1. pristine Co(0001), reaction MoO2Br2 → MoO2Br* + Br*, 0.84 nm² surface unit cell: rev-vdW-DF2//r2SCAN+rVV10 (remark: not checked against measurements) energy of the adsorbed products relative to the separated reactants, with surface annealing -2.87 eV
2. reaction Cu(CH3CH(CH2)CH3)* + H* → Cu* + CH3CH(CH3)CH3* on Al-terminated θ-CuAl2(001): r2SCAN+rVV10//rev-vdW-DF2 (remark: this method puts whole depositions too far uphill; the surface itself rearranges) energy change of the surface reaction, each species adsorbed on its own -0.55 eV
3. the reaction TiF* → Ti* + F* on Si-terminated C54-TiSi2(111) precovered with 8.8 Si per nm², 1.36 nm² cell: r2SCAN+rVV10//rev-vdW-DF2 (remark: this method puts whole depositions too far uphill) energy change of the surface reaction, each species adsorbed on its own 0.63 eV
4. CH2CH* dissociation to C2H2* + H* at the (110) surface of tungsten: r2SCAN+rVV10//rev-vdW-DF2 (remark: not checked against measurements) energy change of the surface reaction, each species adsorbed on its own -1.52 eV
5. elementary step Mo(HF)N* → MoN* + HF* on the Mo/N termination of β-Mo2N(001): RPBE//rev-vdW-DF2 (remark: this method puts whole depositions too far uphill) energy change of the surface reaction, each species adsorbed on its own 0.33 eV
6. conversion of surface-bound AlH(N(CH3)3) to surface-bound Al(N(CH3)3) plus one H adatom on the aluminum/rhodium-terminated (110) face of RhAl: r2SCAN+rVV10//rev-vdW-DF2 (remark: this method puts whole depositions too far uphill) energy change of the surface reaction, each species adsorbed on its own -0.21 eV
7. pristine Ru(0001), reaction [C4H7O2]* + HfCl4 → Cl* + [C4H7O2]HfCl3* at a full inhibitor layer of butanoic acid (bound by nPrCOOH → C4H7O2* + ½ H2; 6.3 per nm²), less one molecule per cell,, 1.57 nm² surface unit cell: optB88-vdW//r2SCAN+rVV10 (remark: not checked against measurements) reaction energy from the separated reactants to the adsorbed products 0.21 eV
8. H-covered AlN(0001), reaction In(CH3)3(g) + H* → In(CH3)2* + CH4(g) (exchange with a surface group; the molecule's C atom bonds to the surface group's H atom, and the rest of the molecule stays on the surface) at a surface Al atom, H on three top atoms in four, 1.00 nm² cell: ωB97M-V//r2SCAN+rVV10 (remark: not checked against measurements; other bonds change too) reaction energy ΔE, separated reactants → separated products -3.09 eV